{"compound": "r-TiO2 (rutile phase)", "system": "(100) film clamped to the lattice of RhO2, space group Pnn2, the ideal rutile cell's axes", "method": "PBEsol on r²SCAN+rVV10 geometries", "remark": "this method missed its lab check", "electronic contribution to the permittivity along a": 7.60, "high-frequency relative permittivity ε_∞ in the b direction": 7.42, "high-frequency dielectric constant along c": 8.07}